* ordered In0.4Al0.6As in No. 8, V_As (q = 0) (site 4 of 5), 30-atom cell: PBEsol (remark: doubtful) net spin moment of the cell 0.094 μB, largest spin moment on one atom 0.012 μB
* ordered Sn0.5Ge2.5N4 in No. 166, C_N (next to 4 Ge), 1 in 16: PBE (remark: doubtful: the moment doesn't fit the electron count, so bands are partly filled on this k-mesh) net spin moment of the cell 0.570 μB, largest spin moment on one atom 0.319 μB
* Al2GaInO6 in No. 8, Co_Al (6-fold site), 1 in 6: PBEsol (remark: doubtful) net spin moment of the cell 3.999 μB, largest spin moment on one atom 2.909 μB
* SnGeSiN4 in No. 6, Al_Sn (site 1 of 2), 1 in 4: HSE06 (remark: doubtful: the k-mesh, or the interpolation on it, may be too coarse) net spin moment of the cell 0.000 μB, largest spin moment on one atom 0.208 μB
* MgCdZnO3 in P3m1, Cu substituting for Zn, 1 in 4: r²SCAN net spin moment of the cell 1 μB, largest spin moment on one atom 0.660 μB
* HgMgSeTe in No. 160, Tl_Hg, 14.3% Tl: HSEsol (remark: doubtful) net spin moment of the cell 1 μB
* rutile MgF2, F_i (q = 0), under -2.4% of biaxial strain in the (001) plane, 24-atom cell: PBEsol net spin moment of the cell 1 μB, largest spin moment on one atom 0.412 μB
* Mo3WS2Te6 in No. 187, I_S, 1 in 6: rev-vdW-DF2 (remark: doubtful) net spin moment of the cell 0.322 μB, largest spin moment on one atom 0.067 μB
* Na2La2Si3O10 in I4/mmm, F substituting for O (site 2 of 4), 5% F: PBEsol (remark: doubtful) net spin moment of the cell 0.250 μB, largest spin moment on one atom 0.019 μB
* InGaAlN3 in P3m1, C substituting for N (next to 1 Al and 3 Ga), 16.7% C: PBEsol (remark: doubtful) net spin moment of the cell 0.158 μB, largest spin moment on one atom 0.046 μB
* MgGeN2 in P3m1, neutral N vacancy (next to 1 Ge), 36-atom cell: r²SCAN+D3(BJ) (remark: doubtful) net spin moment of the cell 0.144 μB, largest spin moment on one atom 0.005 μB
* PtSnS2Se2 in No. 156, N_S (next to 3 Pt), 1 in 8: LDA (remark: doubtful: the moment doesn't fit the electron count, so bands are partly filled on this k-mesh) net spin moment of the cell 0.888 μB, largest spin moment on one atom 0.599 μB
* CrF3 in No. 167, Cr_i (q = 0), 32-atom cell: PBE net spin moment of the cell 30 μB
* Cu6As2P3Br3 in No. 146, Pb_As (site 1 of 2), 1 in 4: LDA (remark: doubtful) net spin moment of the cell 0.001 μB, largest spin moment on one atom 0.000 μB
* ZrHfPb2O6 in No. 160, H_i (q = 0), 30-atom cell: revPBE net spin moment of the cell 1 μB, largest spin moment on one atom 0.317 μB
* HgZnS2 in P3m1, neutral Hg vacancy (site 3 of 3), 36-atom cell: LDA net spin moment of the cell 0.000 μB, largest spin moment on one atom 0.000 μB